Computed values

AuCu3-type ScIn3 (space group Pm-3m), -0.5% biaxial strain in the (111) plane by PBEsol (remark: doubtful) => density of states within about 0.2 eV of the Fermi level 0.512 states/eV per atom, mean Fermi velocity 5.739 10⁵ m/s
Nb2CuAl (space group Pmmm, #47), -1% (001) biaxial strain by LAK => density of states within about 0.2 eV of the Fermi level 0.485 states/eV per atom, mean Fermi velocity 4.388 10⁵ m/s
AuCuFe2As2 (space group P-4m2, #115) by PBE => density of states within about 0.2 eV of the Fermi level 0.914 states/eV per atom, spin polarisation near the Fermi level -50.12 %, largest spin moment on one atom 2.253 μB
Zr2InC MAX phase, +3% (0001) biaxial strain, out-of-plane dimension fixed by PBEsol => density of states within about 0.2 eV of the Fermi level 0.294 states/eV per atom, energy relative to the unstrained cell 29.61 meV/atom, mean in-plane stress, positive in tension 8.874 GPa
NiZnInP (space group P3m1, #156) by LDA => density of states within about 0.2 eV of the Fermi level 0.410 states/eV per atom, mean Fermi velocity 6.959 10⁵ m/s
hcp La, +1.6% (0001) biaxial strain by PBEsol => density of states within about 0.2 eV of the Fermi level 1.835 states/eV per atom, mean Fermi velocity 3.674 10⁵ m/s, energy relative to the unstrained cell 2.458 meV/atom, mean in-plane stress, positive in tension 0.706 GPa
WPI (space group P-6m2, #187) by rev-vdW-DF2 => density of states within about 0.2 eV of the Fermi level 0.652 states/eV per atom
NbMoSe2Te2 (space group P3m1, #156) by vdW-DF-cx => density of states within about 0.2 eV of the Fermi level 0.572 states/eV per atom
CoPdCu (space group P-3m1, #164), -0.75% (0001) biaxial strain by PBE => density of states within about 0.2 eV of the Fermi level 0.918 states/eV per atom, spin polarisation near the Fermi level -61.05 %, largest spin moment on one atom 1.727 μB
TiTaNb2Ru4 (space group Amm2) by LDA => density of states within about 0.2 eV of the Fermi level 0.970 states/eV per atom
IrSi (space group F-43m, #216) by WC => density of states within about 0.2 eV of the Fermi level 0.373 states/eV per atom, mean Fermi velocity 8.353 10⁵ m/s
Sn3Zn3As4 (space group P-42m, #111), at a pressure of 2 GPa by PBE (remark: doubtful) => density of states within about 0.2 eV of the Fermi level 0.255 states/eV per atom
ordered Ge0.5Si2.5C (space group Pmm2, #25), +1% (001) biaxial strain, out-of-plane dimension fixed by PBE+D3 => density of states within about 0.2 eV of the Fermi level 0.064 states/eV per atom
TaSi2C3 (space group P3m1) by r²SCAN => density of states within about 0.2 eV of the Fermi level 0.341 states/eV per atom
ZrVSi2 (space group Pmn21, #31), strained +1.8% in shear between [001] and [010] by r²SCAN => density of states within about 0.2 eV of the Fermi level 0.578 states/eV per atom
PdAu (space group R-3m, #166), +2.25% (0001) biaxial strain, out-of-plane dimension fixed by BLYP => density of states within about 0.2 eV of the Fermi level 0.696 states/eV per atom, mean Fermi velocity 4.595 10⁵ m/s, energy relative to the unstrained cell 13.35 meV/atom, mean in-plane stress, positive in tension 4.945 GPa